HSE06+BSE gives strontium hafnate (No. 148) a refractive index n at 589 nm with electron-hole interaction of 2.001. HSE06+BSE gives ordered SrBr0.5Cl1.5 (No. 115) a refractive index n at 589 nm with electron-hole interaction of 1.908. G0W0+BSE gives cadmium pyrophosphate (No. 12) a refractive index n at 589 nm with electron-hole interaction of 1.718. HSE06+BSE predicts that BeZn3S4 (No. 121) has a refractive index n at 589 nm with electron-hole interaction of 2.539.